Calculated properties

## Sn₂Zn₃Pt₃ (Pmm2), uniaxially strained by -0.8% along [100]
PBEsol results
distance from Sn to its farthest first-shell neighbor: 3.349 Å
mean lateral strain ε_lat: 0.505 %

## ScGe₂SbSe₅ (P3m1)
rev-vdW-DF2 results
orientationally averaged effective hole mass (harmonic average): 0.814 m0

## HgCd₃S₃Se (Pm), uniaxially strained by +1.5% along [001]
PBEsol results
effective mass of electrons: 0.06 m0

## NbVO₄ (Cmmm), biaxially strained by -0.5% in the (100) plane
PET-OMat-S (machine-learned potential) results
E(ε) − E(0): 0.805 meV/atom
average in-plane stress (tensile positive): -2.331 GPa

## HgS (P3₁21)
PBEsol results
lattice parameter a: 3.874 Å
c lattice constant: 9.508 Å
D_calc: 9.380 g cm⁻³
mean nearest-neighbour distance: 2.655 Å
lab value: a = 4.149, c = 9.495 Å (α, cinnabar), density 8.1 g/cm³ (cinnabar)

## ZrTiO4 (P2/c)
PET-MAD-S 1.6 (machine-learned potential) results
volume: 12.9 A^3/atom

## Nb₃TaSb₄ (Pmm2)
PBEsol results
volume: 21.0 A^3/atom

## LiBiTi2O6 (R3)
PBEsol results
calculated minimum direct band gap: 2.843 eV

## Al₄Se₃Te₃ (P2/m)
PBE+D3(BJ) results
shortest Te–neighbor distance in the first coordination shell: 2.643 Å
distance from Te to its farthest first-shell neighbor: 2.869 Å

## AuKBr₂ (P-3m1), using the KTlBr₂ cell parameters
PBE results
mean nearest-neighbour distance: 3.260 Å
mean distance between the gold site and the 6 closest atoms: 3.129 Å

## SnPb₃Se₂Te₂ (Pmmm)
PBEsol results
formation energy per atom: -0.39 eV per atom

## CoFeSe2 (P-4m2)
rev-vdW-DF2 results
volume: 17.9 A^3/atom

## LiMn4Co3O12 (Im-3)
PBE+U results
lattice parameter a: 7.338 Å

## MnSb₂F₁₂, nanosheet, uniaxial strain εyy = +1.5%, y in-plane and ⊥ shortest lattice vector
r2SCAN+rVV10 results
magnetic moment per atom: 0.33 μ_B/atom

## Hf₂BaCaO₆ (P4/mmm)
r2SCAN results
calculated band gap: 4.16 eV

## Au₃RbSe₂ (P-3m1), +1.5% strain along the [0001] axis, no transverse cell relaxation
PBE results
remark: without LO-TO splitting
highest phonon wavenumber at q = 0 (without LO–TO splitting): 233 cm-1

## AlGaNAs (Pmm2), uniaxially strained by +1.5% along [100]
r2SCAN results
lattice parameter a: 3.592 Å
cell parameter along the b axis: 3.616 Å
c lattice constant: 4.967 Å
D_calc: 4.779 g cm⁻³
mean nearest-neighbour distance: 2.105 Å
shortest As–neighbor distance in the first coordination shell: 2.351 Å

## AlGa₂N₃ (Cm), biaxially strained by -0.75% in the (001) plane
PBEsol results
volume: 11.0 A^3/atom

## Sn₂Pb₂S₃Se (R3m)
PBE results
formation energy per atom: -0.48 eV per atom

## NiSi₂ (Fm-3m)
PET-OMat-S (machine-learned potential) results
remark: without LO-TO splitting
highest phonon wavenumber at q = 0 (without LO–TO splitting): 300 cm-1

## PtPd₂Fe (Pmmm), uniaxially strained by +1.6% along [010]
SevenNet-l3i5 (machine-learned potential) results
volume: 14.7 A^3/atom

## IrSrBaO₄ (I4mm), under +4.5% shear between [100] and [001]
PET-OMAD-S (machine-learned potential) results
E(ε) − E(0): 4.430 meV/atom
τ: 2.212 GPa

## Ge₂Bi₄Se₃Te₅ (R3m)
HSEsol results
remark: doubtful: the step to a band edge, which was taken from another method's bands, may not hold here
calculated band gap: 0.22 eV

## AuPdLi₂ (Fm-3m)
LDA results
formation energy per atom: -0.49 eV per atom